vacuum-separated HfO2 (010) slab containing 6 cation layers and constructed from the monoclinic structure (space group P21/c), 26 Å² surface cell with 2 O chemisorbed on each side of the slab in a peroxide configuration; one-shot HSE06 on r2SCAN+rVV10 orbitals and geometries (remark: not checked against measurements); surface energy (mean of both faces, relative to the crystal and free O2 at 0 K) 1.74 J/m²; energy relative to the bulk monoclinic (P21/c) phase and free O2 at 0 K 478.0 meV per cation; energy change from the bare film (per O added as a peroxide, taking up O2, negative if favorable) 0.256 eV; change in ionisation energy from the bare film (from the bulk band edge, mean of both faces) -0.10 eV
a free-standing (110) film of 8 cation layers cut from polar orthorhombic (Pca21) ZrO2, polar axis c, with 1 × (O added as a peroxide) on each face per 37 Å² cell; one-shot HSE06 on r2SCAN+rVV10 orbitals and geometries (remark: not checked against measurements); surface energy (mean of both faces, relative to the crystal and free O2 at 0 K) 1.60 J/m²; energy relative to the bulk monoclinic (P21/c) phase and free O2 at 0 K 526.6 meV per cation; energy of the crystal that it was cut from relative to the bulk monoclinic (P21/c) phase 62.4 meV per cation; energy change from the bare film (per O added as a peroxide, taking up O2, negative if favorable) 0.161 eV; change in ionisation energy from the bare film (from the bulk band edge, mean of both faces) 0.53 eV